Compound & Space group & System & Method & Remark & Result \\
\hline
monoclinic ZrO2 & No. 14 & C_i defect, total spin moment of 1 μB in the +1 charge state and 0 μB in the 0 charge state & HSE06 + one-dimensional multiphonon theory & one charge is never the lowest (negative U); near or past the s-wave limit, so it only shows fast capture; such values missed their lab check badly, and real capture can be far faster & direct non-radiative multiphonon capture cross-section for electrons at 300 K, defect initially in charge state +1 1.3e-14 cm²; direct non-radiative multiphonon capture cross-section for electrons at 150 K, defect initially in charge state +1 2.4e-14 cm²; direct non-radiative multiphonon capture cross-section for electrons at 450 K, defect initially in charge state +1 9.4e-15 cm²; direct multiphonon electron capture coefficient at 300 K for the defect in charge state +1 8.8e-08 cm³/s; activation energy of the electron capture cross-section near 300 K, charge state +1 -0.02 eV \\
wurtzite AlN & No. 186 & Li_Al defect, total spin moment of 1 μB in the -1 charge state and 0 μB in the -2 charge state & HISS + one-dimensional multiphonon theory with HSE06 coupling & from an extrapolated curve; other routes probably dominate; such values missed their lab check badly, and real capture can be far faster & σ_p (direct multiphonon, 300 K, q = -2) 9.2e-16 cm² \\
beta-SiC & - & H_i defect, net spin moment: 1 μB for charge 0, 0 μB for charge -1, metastable defect configuration for charge 0 & r2SCAN + one-dimensional multiphonon theory with HSE06 coupling & one charge is never the lowest (negative U); from an extrapolated curve; other routes probably dominate; such values missed their lab check badly, and real capture can be far faster & σ_p (direct multiphonon, 300 K, q = -1) 4.2e-20 cm² \\
monoclinic HfO2 & P21/c & In on Hf's site next to Nb on Hf's site, net spin 1 μB at charge +1 and 0 μB at charge 0 & HISS + one-dimensional multiphonon theory with HSE06 coupling & the host also self-traps holes; from an extrapolated curve; near or past the s-wave limit, so it only shows fast capture; such values missed their lab check badly, and real capture can be far faster & σ_p (direct multiphonon, 300 K, q = 0) 2.6e-14 cm² \\